Crystal & Symmetry & Theory & Remark & Calculated excess of the smallest direct bandgap over the fundamental bandgap at the DD-RSH-CAM level [eV] \\
\hline
triclinic Al$_{3}$BaN$_{20}$OSi$_{9}$Sm$_{5}$ & P1, #1 & DD-RSH-CAM & 4f levels left out & 0.40 \\
Zn2Al2S5 & C2 & DD-RSH-CAM with spin-orbit coupling & - & 0.16 \\
MgZnS2 & Pna21 & DD-RSH-CAM with spin-orbit coupling & - & 0.00 \\
monoclinic Ag$_{2}$In$_{2}$SSe$_{3}$ & C2, #5 & DD-RSH-CAM with spin-orbit coupling & - & 0.00 \\